DFT results

crystal & symmetry & case & theory & remark & result \\
\hline
transition state of the gas-phase ligand exchange Ta((CH3)3CN)(N(CH3)2)3 + Si2H6 → TaH((CH3)3CN)(N(CH3)2)2 + CH3N(CH3)SiH2SiH3 & - & singlet path & ωB97X-D3(BJ) & - & imaginary frequency ν‡ (absolute value) 96 cm⁻¹; internuclear distance R(Ta–Si) of the additional bond between the two reactant fragments 2.95 Å; Mayer bond order for the additional inter-reactant Ta-Si bond 0.18; Σq_Hirshfeld (atoms of reactant 1) 0.19 e \\
elementary step CH₃CH* → CH₃* + CH* on NiSi(111) with mixed Ni/Si termination & - & - & r2SCAN+rVV10//rev-vdW-DF2 & not checked against measurements & reaction energy at infinite separation of the adsorbed species -0.55 eV \\
MgO & Fm-3m & vacancy of Mg, charge 0, spin 1, about D4h symmetry, nucleus: Mg with 6 O at 2.04 to 2.14 Å, 2.14 Å from the atom with the most spin, mean of 8 alike & r2SCAN on HSE06 geometries & HSE06, which gave the structure, may spread the hole too far; the isotropic part lacks core polarization & ²⁵Mg Fermi contact term a_iso 1.15 MHz; dipolar hyperfine constant b(²⁵Mg) with A∥ = a + 2b -0.05 MHz \\
α-cristobalite SiO2(101) with 4.9 F per nm² & - & etch step (*O)3SiF + Cl(g) → (*O)2SiClF + *O• (Cl• breaking the Si-O back bond, from the Si side), 1.63 nm² cell & r2SCAN+rVV10 & charges from the smooth valence density & partial charge (Bader) on the reacting oxygen at the transition state -1.08 e; partial charge (Bader) on the reacting silicon at the transition state 3.21 e; partial charge (Bader) on the reacting chlorine at the transition state -0.69 e \\